Calculations on the reaction Si-H* + Ru(dmpd)2 → Si-Ru(dmpd)* + Hdmpd (with further changes of bonds; Ru(dmpd)2 = bis(2,4-dimethylpentadienyl)ruthenium) on H/Si(100)-(2×1) at one H per dimer atom (surface cell area 1.18 nm², p = 10 Pa) with transition-state theory on rev-vdW-DF2//r²SCAN+rVV10 (remark: this method missed its lab check on sticking probabilities; a lower path may exist; crowded by its periodic images; other bonds change too; the saddle may be that of another motion) yield a log10 of the net rate per site in s⁻¹, ignoring competing reactions (150 °C) of -8.6, a log10 of the net rate per site in s⁻¹, ignoring competing reactions (250 °C) of -7.0, a log10 of the net rate per site in s⁻¹, ignoring competing reactions (350 °C) of -6.0 and a log10 of the net rate per site in s⁻¹, ignoring competing reactions (450 °C) of -5.1.

With transition-state theory on r²SCAN+rVV10, we obtain for the reaction Ru(tmm)(CO)3 → Ru(tmm)(CO)2* + CO* (Ru(tmm)(CO)3 = tricarbonyl(trimethylenemethane)ruthenium) at a full inhibitor layer of butyltrihydroxysilane (bound by Si(nBu)(OH)3 → SiC4H11O3* + ½ H2; 5.1 per nm²), less one molecule per cell, on bare Ru(0001) (1.57 nm² cell, gas at 10 Pa) (remark: not checked against measurements; from a constrained structure, not a true saddle; the product can fall back, so it assumes a further step that takes 1 s; the reference layer relaxed to a lower form; the top may be a constrained point on the way into the layer; with estimated vibrations) a log10 of the net rate per site in s⁻¹, ignoring competing reactions (150 °C) of -12.5, a log10 of the net rate per site in s⁻¹, ignoring competing reactions (250 °C) of -12.8 and a log10 of the net rate per site in s⁻¹, ignoring competing reactions (350 °C) of -13.0.

Calculations on the reaction MoO2Cl2 → MoO2Cl* + Cl* at a full inhibitor layer of aniline (bound by aniline → C6H6N* + ½ H2; 3.9 per nm²), less one molecule per cell, on bare cubic-phase TaN(100) with a distortion (surface cell area 1.54 nm², p = 10 Pa) with transition-state theory on optB88-vdW//r²SCAN+rVV10 (remark: not checked against measurements; from a constrained structure, not a true saddle; its electronic state is in doubt; the ideal slab's distortion is peculiar to this cell; with estimated vibrations) yield a log10 of the net rate per site in s⁻¹, ignoring competing reactions (250 °C) of 4.2, a log10 of the net rate per site in s⁻¹, ignoring competing reactions (400 °C) of 4.1 and a log10 of the net rate per site in s⁻¹, ignoring competing reactions (550 °C) of 4.0.

With transition-state theory on HSE06-D3(BJ)//r²SCAN+rVV10, we obtain for the reaction O-H* + HfCl4 → O-HfCl3* + HCl on monoclinic HfO2(001) (aminated, bridging NH2: 3.8 nm⁻², bridging OH: 3.8 nm⁻²) (surface cell area 1.06 nm², p = 10 Pa) (remark: r2SCAN+rVV10 missed its lab check on sticking probabilities; the slab has a lower form) a log10 of the net rate per site in s⁻¹, ignoring competing reactions (150 °C) of 0.0, a log10 of the net rate per site in s⁻¹, ignoring competing reactions (250 °C) of 2.4, a log10 of the net rate per site in s⁻¹, ignoring competing reactions (350 °C) of 3.8 and a log10 of the net rate per site in s⁻¹, ignoring competing reactions (450 °C) of 4.0.

With transition-state theory on r²SCAN+rVV10, we obtain for the reaction Ru(dmbd)(CO)3 → Ru(dmbd)(CO)2* + CO* (Ru(dmbd)(CO)3 = tricarbonyl(2,3-dimethylbutadiene)ruthenium) on clean NiAl (110) facet (surface cell area 0.92 nm², p = 10 Pa) (remark: this method missed its lab check on sticking probabilities; a higher saddle may lie on the way; the adsorbed molecule has a nearly broken bond; the product can fall back, so it assumes a further step that takes 1 s) a log10 of the net rate per site in s⁻¹, ignoring competing reactions (150 °C) of 4.2, a log10 of the net rate per site in s⁻¹, ignoring competing reactions (250 °C) of 4.1, a log10 of the net rate per site in s⁻¹, ignoring competing reactions (350 °C) of 3.9 and a log10 of the net rate per site in s⁻¹, ignoring competing reactions (450 °C) of 1.4.

Calculations on the reaction [C2H2N3]* + Ru(EtCp)2 → EtCp* + [C2H2N3]Ru(EtCp)* (Ru(EtCp)2 = bis(ethylcyclopentadienyl)ruthenium) at a full inhibitor layer of 1,2,4-triazole (bound by triazole → C2H2N3* + ½ H2; 5.4 per nm²) on bare Cu(111) (1.48 nm² cell, gas at 10 Pa) with transition-state theory on r²SCAN+rVV10 (remark: not checked against measurements; from a constrained structure, not a true saddle; its electronic state is in doubt; the final products' energy is unknown; with estimated vibrations) yield a log10 of the net rate per site in s⁻¹, ignoring competing reactions (150 °C) of -41.7, a log10 of the net rate per site in s⁻¹, ignoring competing reactions (250 °C) of -33.9 and a log10 of the net rate per site in s⁻¹, ignoring competing reactions (350 °C) of -28.5.

Calculations on the reaction Hf(NMe2)4 → C8H23HfN4* + H* (by C-H scission; Hf(NMe2)4 = tetrakis(dimethylamido)hafnium) at a full inhibitor layer of butanethiol (bound by BuSH → C4H9S* + H*; 5.1 per nm²), less one molecule per cell, on bare TiSi2 (C54) (001) (surface cell area 1.57 nm², p = 10 Pa) with transition-state theory on optB88-vdW//r²SCAN+rVV10 (remark: not checked against measurements; a product has no bond to the surface, and might desorb; an unconfirmed saddle; assumes that the H is carried off; the slab has a lower form; with estimated vibrations) yield a log10 of the net rate per site in s⁻¹, ignoring competing reactions (150 °C) of -20.5, a log10 of the net rate per site in s⁻¹, ignoring competing reactions (250 °C) of -18.0 and a log10 of the net rate per site in s⁻¹, ignoring competing reactions (350 °C) of -16.2.

With transition-state theory on optB88-vdW//r²SCAN+rVV10, we obtain for the reaction C4H10O3P* + H2 → BuPO3H2 + H* at a full inhibitor layer of butylphosphonic acid (bound by BuPO3H2 + OH* → PC4H10O3* + H2O; 3.4 per nm²) on native oxide of molybdenum, modeled as amorphous MoO3 with 4.1 OH per nm² (surface cell area 1.46 nm², p = 10 Pa) (remark: r2SCAN+rVV10 missed its lab check on layers' densities and losses; an upper limit; from a constrained structure, not a true saddle; one patch of a glass that a learned potential made; the reference surface relaxed to a lower form; with estimated vibrations) a log10 of the net rate per site in s⁻¹, ignoring competing reactions (150 °C) of -16.5, a log10 of the net rate per site in s⁻¹, ignoring competing reactions (250 °C) of -11.3, a log10 of the net rate per site in s⁻¹, ignoring competing reactions (350 °C) of -8.2 and a log10 of the net rate per site in s⁻¹, ignoring competing reactions (450 °C) of -6.2.

With transition-state theory on optB88-vdW//r²SCAN+rVV10, we obtain for the reaction Ru(tmm)(CO)3 → Ru(tmm)(CO)2* + CO (Ru(tmm)(CO)3 = tricarbonyl(trimethylenemethane)ruthenium) at a full inhibitor layer of aniline (bound by aniline + OH* → C6H6N* + H2O; 3.6 per nm²), less one molecule per cell, on wurtzite CoO(0001) with 5.7 bridging OH per nm² (a model of native cobalt oxide) (surface cell area 1.40 nm², p = 10 Pa) (remark: not checked against measurements; from a constrained structure, not a true saddle; other bonds change too; this method nearly closes the oxide's gap; with estimated vibrations) a log10 of the net rate per site in s⁻¹, ignoring competing reactions (150 °C) of -4.6, a log10 of the net rate per site in s⁻¹, ignoring competing reactions (250 °C) of -3.8 and a log10 of the net rate per site in s⁻¹, ignoring competing reactions (350 °C) of -3.2.

Calculations on the reaction [C5H7O2]* + Hf(NMe2)4 → NMe2* + [C5H7O2]Hf(NMe2)3* (Hf(NMe2)4 = tetrakis(dimethylamido)hafnium) at a full inhibitor layer of acetylacetone (enol) (bound by Hacac + OH* → C5H7O2* + H2O; 3.6 per nm²) on a-Al2O3 slab with 7.2 surface OH per nm² (surface cell area 1.11 nm², p = 10 Pa) with transition-state theory on rev-vdW-DF2//r²SCAN+rVV10 (remark: not checked against measurements; from a constrained structure, not a true saddle; one patch of a glass that a learned potential made; the product can fall back, so it assumes a further step that takes 1 s; the slab has a lower form; the top may be a constrained point on the way into the layer; with estimated vibrations) yield a log10 of the net rate per site in s⁻¹, ignoring competing reactions (150 °C) of -27.5 and a log10 of the net rate per site in s⁻¹, ignoring competing reactions (250 °C) of -23.3.

With transition-state theory on ωB97M-V//r²SCAN+rVV10, we obtain for the reaction [C6H6N]* + HfCl4 → Cl* + [C6H6N]HfCl3 at a full inhibitor layer of aniline (bound by aniline + OH* → C6H6N* + H2O; 3.3 per nm²), less one molecule per cell, on La2O3(0001) (hexagonal, hydroxylated, 10.0 OH/nm²) (surface cell area 1.20 nm², p = 10 Pa) (remark: not checked against measurements; from a constrained structure, not a true saddle; in the adsorbed product the ligand only bridges to the surface; the constraint may raise the top; the products lie above the transition state; the slab has a lower form; the surface has many forms, and lower ones may exist; with estimated vibrations) a log10 of the net rate per site in s⁻¹, ignoring competing reactions (150 °C) of 3.5, a log10 of the net rate per site in s⁻¹, ignoring competing reactions (250 °C) of 4.1 and a log10 of the net rate per site in s⁻¹, ignoring competing reactions (350 °C) of 4.1.

With transition-state theory on HSE06-D3(BJ)//r²SCAN+rVV10, we obtain for the reaction C8H18O3P* + H* → C8H18 + HO3P* at a full inhibitor layer of octylphosphonic acid (bound by OctPO3H2 + NH2* → PC8H18O3* + NH3; 4.3 per nm²) on amorphous Si3N4 with 4.3×10¹⁴ cm⁻² NH2 and 4.3×10¹⁴ cm⁻² NH (cell footprint 1.16 nm²) (remark: r2SCAN+rVV10 missed its lab check on layers' densities and losses; its edge-sharing tetrahedra may be unusually reactive; one patch of a glass that a learned potential made; other bonds change too; the slab has a lower form) a log10 of the net rate per site in s⁻¹, ignoring competing reactions (150 °C) of -21.2, a log10 of the net rate per site in s⁻¹, ignoring competing reactions (250 °C) of -14.5, a log10 of the net rate per site in s⁻¹, ignoring competing reactions (350 °C) of -10.0 and a log10 of the net rate per site in s⁻¹, ignoring competing reactions (450 °C) of -6.7.

Calculations on the reaction Ge-H* + SiH3Cl → Ge-SiH3* + HCl on Si0.5Ge0.5(100)-(2×1):H (1 H per dimer atom) (surface cell area 1.22 nm², p = 10 Pa) with transition-state theory on r²SCAN+rVV10 (remark: this method missed its lab check on sticking probabilities; one random arrangement of the alloy; with estimated vibrations) yield a log10 of the net rate per site in s⁻¹, ignoring competing reactions (150 °C) of -15.8, a log10 of the net rate per site in s⁻¹, ignoring competing reactions (250 °C) of -12.5, a log10 of the net rate per site in s⁻¹, ignoring competing reactions (350 °C) of -10.1 and a log10 of the net rate per site in s⁻¹, ignoring competing reactions (450 °C) of -8.4.

Calculations on the reaction [C2H3O2]* + RuCpEt(CO)2 → [C2H3O2]Ru(C5H5)Et(CO)* + CO (RuCpEt(CO)2 = dicarbonyl(cyclopentadienyl)(ethyl)ruthenium) at a full inhibitor layer of acetic acid (bound by AcOH → C2H3O2* + ½ H2; 5.6 per nm²), less one molecule per cell, on clean TiN (100) facet (surface cell area 1.78 nm², p = 10 Pa) with transition-state theory on r²SCAN+rVV10 (remark: not checked against measurements; from a constrained structure, not a true saddle; the final products' energy is unknown; with estimated vibrations) yield a log10 of the net rate per site in s⁻¹, ignoring competing reactions (150 °C) of -30.2, a log10 of the net rate per site in s⁻¹, ignoring competing reactions (250 °C) of -24.7 and a log10 of the net rate per site in s⁻¹, ignoring competing reactions (350 °C) of -21.0.

Calculations on the reaction O-H* + CCTBA → O-Co2(CO)6(C6H10·H)* (CCTBA = dicobalt hexacarbonyl tert-butylacetylene) at a full inhibitor layer of (dimethylamino)trimethylsilane (bound by SiMe3(NMe2) + H* → SiC3H9* + C2H7N; 2.8 per nm²), less one molecule per cell, on amorphous SiO2 with 4.1 OH per nm² (1.45 nm² cell, gas at 10 Pa) with transition-state theory on ωB97M-V//r²SCAN+rVV10 (remark: not checked against measurements; its electronic state is in doubt; no saddle was found; one patch of a glass that a learned potential made; the product can fall back, so it assumes a further step that takes 1 s; the products lie above the transition state; the slab has a lower form; with estimated vibrations) yield a log10 of the net rate per site in s⁻¹, ignoring competing reactions (150 °C) of -25.2, a log10 of the net rate per site in s⁻¹, ignoring competing reactions (250 °C) of -23.6 and a log10 of the net rate per site in s⁻¹, ignoring competing reactions (350 °C) of -22.4.

With transition-state theory on optB88-vdW//r²SCAN+rVV10, we obtain for the reaction C11H26NSi* → C8H17* + C3H9NSi* at a full inhibitor layer of (dimethylamino)dimethyl(octyl)silane (bound by SiMe2(nOct)(NMe2) → SiC11H26N* + CH3*; 1.3 per nm²) on clean tungsten (110) surface (cell footprint 1.48 nm²) (remark: r2SCAN+rVV10 missed its lab check on layers' densities and losses; an unconfirmed saddle; faster ways of decomposing weren't searched; the product can fall back, so it assumes a further step that takes 1 s; the products may lie far above their lowest places; the saddle may be that of another motion; with estimated vibrations) a log10 of the net rate per site in s⁻¹, ignoring competing reactions (150 °C) of -0.3, a log10 of the net rate per site in s⁻¹, ignoring competing reactions (250 °C) of -0.3, a log10 of the net rate per site in s⁻¹, ignoring competing reactions (350 °C) of -0.2 and a log10 of the net rate per site in s⁻¹, ignoring competing reactions (450 °C) of -0.2.

Calculations on the reaction Mo(cht)(CO)2* + H2 → Mo(cht)(CO)2(H2) (which leaves the surface) on Cu2O(100) with 5.6 bridging OH per nm² (a model of copper's native oxide), carrying the product of Mo(cht)(CO)3 → Mo(cht)(CO)2* + CO (surface cell area 1.43 nm², p = 10 Pa) with transition-state theory on HSE06-D3(BJ)//r²SCAN+rVV10 (remark: not checked against measurements; the reference surface relaxed to a lower form) yield a log10 of the net rate per site in s⁻¹, ignoring competing reactions (150 °C) of -6.1, a log10 of the net rate per site in s⁻¹, ignoring competing reactions (250 °C) of -4.2, a log10 of the net rate per site in s⁻¹, ignoring competing reactions (350 °C) of -2.8 and a log10 of the net rate per site in s⁻¹, ignoring competing reactions (450 °C) of -1.9.

With transition-state theory on optB88-vdW//r²SCAN+rVV10, we obtain for the reaction [C4H9S]* + MoO2Cl2 → Cl* + [C4H9S]MoO2Cl at a full inhibitor layer of butanethiol (bound by BuSH → C4H9S* + ½ H2; 7.0 per nm²) on clean rhodium (111) surface (surface cell area 0.99 nm², p = 10 Pa) (remark: not checked against measurements; a lower path may exist; an inhibitor lifts off the surface, over an unknown barrier; from a constrained structure, not a true saddle; includes a rearrangement of the surface; its electronic state is in doubt; r2SCAN+rVV10's magnetism here may be an artefact; the final products' energy is unknown; with estimated vibrations) a log10 of the net rate per site in s⁻¹, ignoring competing reactions (250 °C) of -44.6, a log10 of the net rate per site in s⁻¹, ignoring competing reactions (400 °C) of -34.6 and a log10 of the net rate per site in s⁻¹, ignoring competing reactions (550 °C) of -28.3.

With transition-state theory on rev-vdW-DF2//r²SCAN+rVV10, we obtain for the reaction Ru(C6H6)(chd·H)* + H2 → RuH(C6H6)* + chd·H2 on a-TiO2 (4.1 OH/nm²) bearing O-Ru(C6H6)(chd·H)* formed by O-H* + Ru(C6H6)(chd) → O-Ru(C6H6)(chd·H)* (surface cell area 1.46 nm², p = 10 Pa) (remark: not checked against measurements; a lower path may exist; one patch of a glass that a learned potential made) a log10 of the net rate per site in s⁻¹, ignoring competing reactions (150 °C) of -7.7, a log10 of the net rate per site in s⁻¹, ignoring competing reactions (250 °C) of -5.3, a log10 of the net rate per site in s⁻¹, ignoring competing reactions (350 °C) of -3.6 and a log10 of the net rate per site in s⁻¹, ignoring competing reactions (450 °C) of -2.4.

Calculations on the reaction [C2H3O2]* + Ru(tmm)(CO)3 → [C2H3O2]Ru(tmm)(CO)2* + CO (Ru(tmm)(CO)3 = tricarbonyl(trimethylenemethane)ruthenium) at a full inhibitor layer of acetic acid (bound by AcOH → C2H3O2* + ½ H2; 7.2 per nm²) on clean platinum (111) surface (surface cell area 1.67 nm², p = 10 Pa) with transition-state theory on r²SCAN+rVV10 (remark: not checked against measurements; an unconfirmed saddle; with estimated vibrations) yield a log10 of the net rate per site in s⁻¹, ignoring competing reactions (150 °C) of -22.7, a log10 of the net rate per site in s⁻¹, ignoring competing reactions (250 °C) of -18.8 and a log10 of the net rate per site in s⁻¹, ignoring competing reactions (350 °C) of -16.0.

Calculations on the reaction MoF6 → MoF4* + F* + F* at a full inhibitor layer of bis(dimethylamino)dimethylsilane (bound by SiMe2(NMe2)2 → SiC6H17N2* + ½ H2; 2.0 per nm²), less one molecule per cell, on clean molybdenum (110) surface (surface cell area 1.54 nm², p = 10 Pa) with transition-state theory on r²SCAN+rVV10 (remark: not checked against measurements; an upper limit; with estimated vibrations) yield a log10 of the net rate per site in s⁻¹, ignoring competing reactions (250 °C) of 4.2, a log10 of the net rate per site in s⁻¹, ignoring competing reactions (400 °C) of 4.1 and a log10 of the net rate per site in s⁻¹, ignoring competing reactions (550 °C) of 4.1.

With transition-state theory on rev-vdW-DF2//r²SCAN+rVV10, we obtain for the reaction MoO2Cl2 → MoOCl2* + O* at a full inhibitor layer of butylphosphonic acid (bound by BuPO3H2 → PC4H10O3* + ½ H2; 5.4 per nm²), less one molecule per cell, on bare Co(0001) (1.47 nm² cell, gas at 10 Pa) (remark: not checked against measurements; from a constrained structure, not a true saddle; the inhibitors move aside, over an unknown barrier; the product can fall back, so it assumes a further step that takes 1 s; the top may be a constrained point on the way into the layer; with estimated vibrations) a log10 of the net rate per site in s⁻¹, ignoring competing reactions (250 °C) of -7.7, a log10 of the net rate per site in s⁻¹, ignoring competing reactions (400 °C) of -9.0 and a log10 of the net rate per site in s⁻¹, ignoring competing reactions (550 °C) of -9.7.